Simulation summary

Formula & Case & Method & Remark & Result \\
\hline
gas-phase silylation Rh(EtCp)(CO)2 + SiH4 → Rh(SiH3)(CO)2 + EtCpH & EtCpH: 1-ethylcyclopentadiene & PW6B95-D3(BJ)//ωB97X-D3(BJ) & not checked against measurements & enthalpy of reaction at 298 K 125.4 kJ/mol \\
post-reactive complex for Al(CH3)3 + Si(OH)(OSiH3)3 → Al(CH3)2(OH) + Si(CH3)(OSiH3)3 (gas phase) & singlet; second reactant: a molecular model of a lone silanol; surface modeled: silica & r2SCAN-D4//ωB97X-D3(BJ) & not checked against measurements & enthalpy minus the summed enthalpies of the isolated reactants, all at 298 K -122.1 kJ/mol \\
reaction of adsorbed H2 with adsorbed I to give adsorbed HI and adsorbed H on the Al-terminated (110) surface of Al3Ti & - & r2SCAN+rVV10//rev-vdW-DF2 & not checked against measurements & ΔE_rxn (species adsorbed separately) 1.24 eV \\
SiO2 on Si3N4 (model 2) & O atom (bonded to 2 Si at 1.61 Å with an angle of 152°; 5.7 Å into the amorphous SiO2 from the interface) in a stack & HSE06 ΔSCF & atoms' shifts narrowly missed their lab check; one small model of the interface & O 1s XPS peak shift towards higher binding energy from the average position inside the amorphous SiO2 -0.14 eV \\
Sn on Si's site in free-standing monolayer MoSi2N4 & - & r2SCAN+rVV10 + SOC & such values missed their lab check & trap level Et − Ev (−/0) 0.73 eV; trap depth Ec − Et (−/0) 1.17 eV; vacuum-referenced (0/-1) charge transition level -4.74 eV \\
tetragonal P42/nmc ZrO2 supercell with substitutional Ge clustered on adjacent positions making up 12.5% of the cation sublattice & fully relaxed Zr28Ge4O64 supercell & r2SCAN+rVV10 & - & average effective coordination number of Ge 4.7; average bond length lav of Ge 1.845 angstrom; average effective coordination number of Zr 6.5; average bond length lav of Zr 2.141 angstrom; average effective coordination number of O 2.9; average bond length lav of O 2.081 angstrom \\
gaseous [Li(OiPr)]2 & - & PBE0-D3(BJ) & - & μ 0.01 D; HOMO eigenvalue -6.20 eV; computed ΔE_HOMO-LUMO 5.68 eV; zero-point vibrational energy 519.9 kJ/mol; standard entropy S° at 298 K 468 J/(mol K); harmonic frequency of the strongest IR band 1221 cm^-1 \\
otherwise H-terminated Si(110) & band of the bend of GeH bonded to Ge and two Si (2 modes per cell) at the reacting site after the step SiH2Cl2(g) → SiHCl2* + H* (at two bonded surface atoms (bare Ge and bare Ge)), computational cell 1.3 nm² in area & rev-vdW-DF2 & not checked against measurements; the product may have lower forms & infrared intensity I⊥ (per cell, field perpendicular to the surface plane) 0.8 km/mol \\
wurtzite GaN & W(i), spin magnetic moments of 1 and 0 μB in charge states +5 and +4, respectively & HISS & an unsure charge correction & configuration-coordinate difference ΔQ between the q = +5 and q = +4 equilibrium geometries 1.80 amu^½ Å; peak atomic displacement for the +5/+4 charge-state pair 0.11 angstrom \\
reaction Ru(dmbd)(CO)* → Ru(CO)* + dmbd* on Ru(0001) & dmbd: 2,3-dimethylbutadiene & optB88-vdW//rev-vdW-DF2 & this method puts whole depositions too far uphill & ΔE_rxn (species adsorbed separately) 0.17 eV \\
the gas-phase reaction SiH3(nPr) → SiH4 + propene & - & ωB97M(2)//PBE0-D3(BJ) & not checked against measurements & single-step enthalpy barrier at 298 K 320.2 kJ/mol \\
4H-SiC & B(C)–O(C) center, 4H polytype, charge 0, spin 1/2, on the hexagonal site of C and the quasi-cubic site of C, about Cs symmetry, nucleus: O with 3 Si at 1.81 to 1.88 Å, part of the defect, 2.63 Å from the atom with the most spin & DD-PBE0 on HSE06 geometries & - & a_iso(¹⁷O) -169 MHz; b(¹⁷O) in A∥ = a + 2b -9.71 MHz; electric quadrupole interaction constant eQV_zz/h of O-17 6.17 MHz; ∫(ρ↑ − ρ↓) dV over the atom's Voronoi cell 0.107 electrons \\